Simulation summary

When In₃AsS₃ in No. 8 is calculated with hybrid DFT (HSE06), the calculated smallest direct gap is 1.27 eV and the calculated band gap with SOC is 1.17 eV.
When SrZn₂P₂ in No. 164 is calculated with HSE06 with spin-orbit coupling where it matters, at 300 K, the hole density-of-states effective mass (HSE06) is 0.48 m_e.
We ran r2SCAN+rVV10 on Tb4Se5 in I4/m and found that its bulk modulus is 70 GPa.
We ran G₀W₀@r2SCAN on α-tin(II) tungstate (start: r²SCAN) and found that its smallest vertical quasi-particle gap at the G₀W₀ level with an r²SCAN reference is 2.95 eV and its ΔE_g (direct minus fundamental, G0W0 from r²SCAN) is 0.02 eV. Experimentally, SnWO4 (β, P213) has an optical gap of 2.91 eV (powder, microcubes).
We ran r2SCAN+rVV10 on the (0001) surface of BaSb2B2O7 in R32 and found that its surface energy per unit area is 0.52 J/m^2.
When TiTa₄S₁₀ in No. 160 is calculated with DFT (r2SCAN), the formation enthalpy is -1.23 eV atom⁻¹.
We ran hybrid DFT (HSE06) on Bi3WO7 in C2 and found that its calculated smallest direct gap is 1.39 eV.
We ran r2SCAN+rVV10 on the Ba₅In₂O₂(111) surface in No. 12 and found that its workfunction is 2.14 eV.
We ran DFT (r2SCAN) on Hf₂MoTl in No. 123 and found that its formation enthalpy is -0.12 eV atom⁻¹.
When the Naᵢ defect in Cd₅ZnO₆ in No. 12 is calculated with a hydrogen-like model (on r2SCAN's band mass) (remark: a hydrogen-like estimate), the donor depth below E_c is 0.00 eV and the ionization energy of the deepest defect level, measured from the nearer band edge is 0.00 eV.
When the (31-1) surface of Sc2Zr2N3 in C2/m is calculated with DFT (r2SCAN) (remark: on (31−1), with the saddle 0.52 eV below the gas), the ΔE‡_diss from H₂O(g) (r²SCAN) is 0.00 eV.
When AlSe in P63/mmc is calculated with optB86b-vdW, the magnetization M is 0.00 Bohr magnetons per atom.
When Ga2SnI8 in C2/m is calculated with r2SCAN+rVV10, the ionisation energy of a hydrogen-like donor is 226.09 meV, the orbit radius of a donor electron in the hydrogenic model is 4.7 angstrom and the static relative permittivity ε_r screening a point charge is 7.3.
When the neutral V_{O} defect in Li₄Co₂Si₃O₁₀ in No. 15 is calculated with r2SCAN+U, the net magnetic moment of the vacancy supercell relative to the pristine supercell is 0.00 Bohr magnetons.
When the YTaC₂(101̄4) surface in No. 166 is calculated with r2SCAN+rVV10, the surface energy per unit area is 1.58 J/m^2.
When the Zr₅CrSb₂(100) surface in No. 140 is calculated with DFT (r2SCAN), the ΔE_H* (r2SCAN) is -1.22 eV.
We ran DFT (r2SCAN) on the Ti₄NiC₂(131) surface in No. 63 (ISPIN = 1) and found that its surface energy per unit area is 2.34 J/m^2.
We ran r2SCAN+U on the neutral V_{Cr} defect in A-site-ordered perovskite LaCu₃Cr₄O₁₂ (chromium chemical potential at its upper limit) and found that its formation energy is 7.92 eV.
We ran r2SCAN+rVV10 on the neutral V_{Te} defect in PbY₂Te₄ in No. 62 and found that its net magnetic moment of the vacancy supercell relative to the pristine supercell is 0.00 Bohr magnetons.
We ran DFT (r2SCAN) on CuPdS₂ in No. 53 and found that its shear modulus G is 15 GPa and its elastic modulus (E) is 43 GPa.
We ran rev-vdW-DF2 on Ge3TeSe2 in P-3m1 and found that its formation enthalpy is -0.18 eV atom⁻¹.
We ran DFT (r2SCAN) on the Tc₃Fe₂Si₃(101̄0) surface in No. 193 and found that its workfunction is 4.82 eV.
We ran r2SCAN+rVV10 on Ba₃ZnIn in No. 63 and found that its shear modulus G is 11 GPa and its elastic modulus (E) is 27 GPa.
When the CaMnFeGe₂(001) surface in No. 119 is calculated with DFT (r2SCAN), the surface energy per unit area is 1.09 J/m^2.
When Li₁₆Mn₇TiTe₈O₄₈ in No. 146 is calculated with r2SCAN+U, the magnetization M is 0.26 Bohr magnetons per atom.
We ran r2SCAN+rVV10 on Ag₁₃Ga₂ in No. 2 and found that its bulk modulus is 110 GPa.
We ran DFT (r2SCAN) on the V₂IrC(101̄0) surface in No. 194 and found that its surface energy per unit area is 2.56 J/m^2.
When the WPd₇(112) surface in No. 139 is calculated with DFT (r2SCAN), the workfunction is 4.79 eV.
We ran r2SCAN+rVV10 on Th₅GeSb₄ in No. 87 and found that its elongation of the Wulff polyhedron is 1, its equilibrium morphology flatness is 1.025, its largest {hkl} Wulff area fraction is 60 %, its mean specific surface energy of the Wulff polyhedron is 0.91 J/m^2, its energy of formation for a particle 5 nanometres in size is -0.804 eV atom⁻¹ and its sphericity of the Wulff shape is 0.82.
When the La₂O(103) surface in No. 123 is calculated with r2SCAN+rVV10, the surface energy per unit area is 1.04 J/m^2.
When the V₃Cr₂(107) surface in No. 139 is calculated with DFT (r2SCAN), the surface energy per unit area is 2.73 J/m^2.
We ran r2SCAN+DMFT at 600 K with J = 1 eV and a fixed double counting, paramagnetic on Y₆MnBi₂ in No. 189 (j: 1.0, double counting: fixed, kelvin: 600) and found that its calculated paramagnetic-phase band gap from dynamical mean-field theory is 0.0 eV, its largest screened local moment along one axis from paramagnetic DMFT is 2.49 Bohr magnetons and its largest unscreened (instantaneous) local moment along one axis within DMFT is 3.24 Bohr magnetons.